## Zr3NbO8 [Pmmm, orthorhombic]
rSCAN results
remark: doubtful: it includes the strain energy of another functional's geometry
energy of formation: -3.5 eV/atom

## Pt4Ni4Ge3V5 [Pm, monoclinic]
DFT (PBEsol) results
volume: 13 Å³/atom

## ordered NaBr0.75Cl0.25 [Pm-3m, cubic], at 1 GPa
BLYP results
volume: 27 Å³/atom

## Sr2TiTaO6 [P4/mmm, tetragonal]
DFT (PBE) results
volume: 13 Å³/atom

## ScInGa2O6 [P-3m1, trigonal]
DFT (PBE) results
elastic Debye temperature: 542.2 K

## ordered BaZr0.5Hf0.5O3 [P4/mmm, tetragonal]
vdW-DF-cx results
computed band gap: 3.3 eV

## ordered Ta1.5Nb0.5TiC3 [Pm, monoclinic]
DFT (PBE) results
volume: 11 Å³/atom

## Fe2Co2Pd3Ni [P2/m], +1.6% biaxial strain in the (001) plane
DFT (PBE) results
lattice constant a: 4.660 Å
lattice constant b: 2.687 Å
lattice constant c: 8.640 Å
density: 9.477 g/cm³
mean distance to the nearest neighbour: 2.584 Å
shortest distance from Co to its first shell of neighbours: 2.547 Å

## NiAl2 [I4/mmm, tetragonal], shear strain of +4.5% between the [001] and [100] directions
DFT (PBE) results
density of states within about 0.2 eV of the Fermi level: 0.263 states/eV per atom
mean Fermi velocity: 8.012 10⁵ m/s
energy relative to the unstrained cell: 9.135 meV/atom
shear stress: 4.757 GPa

## TiMnO4 [Cmmm, orthorhombic]
SevenNet-0 (machine-learned potential) results
volume: 10 Å³/atom

## InNbO4 [P-4m2, tetragonal]
DFT (PBE) results
computed smallest direct gap: 2.377 eV

## ordered Cd0.5Zn0.5S [P6_3mc, hexagonal]
WC results
mean electron mass: 0.14 m_e

## HP3-SiS2, ε_biax = +1.6% in the (001) plane, all other strains zero
WC results
computed smallest direct gap: 3.155 eV

## HfSe2 [P42/nmc], at 1 GPa
revPBE results
volume: 24 Å³/atom

## Sr2HfPbO6 [P4/mmm, tetragonal]
MACE-MPA-0 (machine-learned potential) results
lowest optical phonon at the zone centre (negative if imaginary): -88.10 cm⁻¹

## Cs4RhCuC4 [P-3m1, trigonal], +1.5% (11-20) biaxial strain
DFT (PBEsol) results
energy relative to the unstrained cell: 4.980 meV/atom
mean in-plane stress, positive in tension: 1.889 GPa

## CuAsTe [Pnma]
r2SCAN+rVV10 results
remark: doubtful: it includes the strain energy of another functional's geometry
energy of formation: -0.1 eV/atom

## GdFeO3 [Pm-3m], at 20 GPa
r2SCAN meta-GGA results
density of states within about 0.2 eV of the Fermi level: 0.418 states/eV per atom
spin polarisation near the Fermi level: -67.01 %
largest spin moment on one atom: 6.720 μB

## Nb2CoInS2 [Pm, monoclinic], -1.5% (001) biaxial strain
SevenNet-0 (machine-learned potential) results
volume: 16 Å³/atom

## BaSrTi2O6 [Fm-3m], +3% uniaxial strain along [111]
rigid-ion Morse (force field) results
remark: without LO-TO splitting
top optical phonon: 789 cm-1

## In2AlP2As [Imm2, orthorhombic], using the In2GaP2As cell parameters
DFT (PBE) results
hole mass (harmonic mean over directions): 0.185 m_e

## GeSn2N4 [P2_1/m, monoclinic], +3% (001) biaxial strain
DFT (PBE) results
longest distance from N to its first shell of neighbours: 2.087 Å
strain normal to the (001) plane: -3.052 %

## S [P3_221, trigonal], at 4.5 GPa
DFT (PBEsol) results
density: 2.886 g/cm³
mean distance to the nearest neighbour: 2.102 Å
shortest distance from S to another atom: 2.102 Å
measured: S (S8 molecular solid, Fddd) at ambient pressure: density = 2.07 g/cm³ (298 K)

## CoAgAlAs [Pm, monoclinic], ε_biax = -2.25% in the (001) plane, all other strains zero
DFT (PBE) results
density of states within about 0.2 eV of the Fermi level: 0.541 states/eV per atom
energy relative to the unstrained cell: 11.60 meV/atom
mean in-plane stress, positive in tension: -5.609 GPa